DFT results

When carbon substituting for oxygen complexed with lutetium substituting for hafnium in m-HfO2 (charge +2, spin 1/2, on the O site with 3 Hf at a mean 2.08 Å, about C1 symmetry, nucleus: O with 1 C at 1.41 Å and 3 Hf at 2.22 to 2.53 Å, 1.41 Å from the atom with the most spin) is calculated with DD-PBE0 on HSE06 geometries, the a_iso(¹⁷O) is -8.79 MHz, the anisotropic part b of the ¹⁷O hyperfine interaction (A∥ = a_iso + 2b) is -14.3 MHz, the electric quadrupole interaction constant eQV_zz/h of O-17 is -7.70 MHz and the spin density integrated over the atom's Voronoi cell is 0.088 electrons.
When lithium substituting for aluminum in alpha-Al2O3 (space group R-3c, no. 167) (charge -1, spin 1/2, about C1 symmetry, nucleus: O with 3 Al at 1.87 to 2.01 Å, with the most spin) is calculated with r²SCAN on HSE06 geometries (remark: in a test radical the isotropic part was over 25% off the all-electron value), the a_iso(¹⁷O) is -88.2 MHz and the anisotropic part b of the ¹⁷O hyperfine interaction (A∥ = a_iso + 2b) is -106 MHz.